Ga4As3P (P-43m), on the lattice of Al4As3P by r²SCAN -> orientationally averaged effective hole mass (harmonic average) 0.143 m0
In3BN4 (Cmc21, No. 36) by PBE (remark: doubtful: the gap is so narrow that the bands may be inverted) -> orientationally averaged effective hole mass (harmonic average) 1.223 m0